Computed values

Within LDA, wurtzite ZnO with Ca on 50% of the cation sites (stress-free, one quasi-random Zn24Ca24O48 cell, lowest unconstrained path found for polarization reversal in 48 formula units) (remark: not checked against measurements) is found to have a switching barrier E_b of 12.1 meV per formula unit.

Within HSE06-D3(BJ)//r2SCAN+rVV10, the reaction Mg(DME)* + 2 Cl* → Mg vacancy + MgCl2(DME)(g) (DME = 1,2-dimethoxyethane) at a top Mg atom (originally bonded to 5 Cl) on MgCl2(10-14) (1.56 nm² cell) (remark: not checked against measurements) is found to have an E_des(etch product) of 2.95 eV.

Within transition-state theory on rev-vdW-DF2 on r2SCAN+rVV10 geometries, one HCl molecule in hydrogenated amorphous carbon (a-C:H) with 36% H (modelled as C96H54) (remark: not checked against measurements; the glass is a bond-switching model; for the intact gas, which may also react with the glass; uncertain by an order of magnitude or more; a real film may be far more permeable; in some cells a lower path may be missing) is found to have a decadic logarithm of the gas permeability coefficient in mol/(m s Pa), low-concentration limit, 200 °C, median of 5 model cells of -39.5 and a decadic logarithm of the gas permeability coefficient in mol/(m s Pa), low-concentration limit, 400 °C, median of 5 model cells of -32.2.

Within r2SCAN+rVV10, rocksalt MgO (R-3m film in (111) orientation, strained -1% along both in-plane directions) (remark: not checked against measurements) is found to have an average Mg–ligand bond length of 2.082 Å, a shortest Mg bond length of 2.082 Å, an effective coordination number (ECN) of magnesium of 6, a largest deviation of Mg from its ideal lattice site of 0.00 Å and a largest deviation of O from its ideal lattice site of 0.00 Å.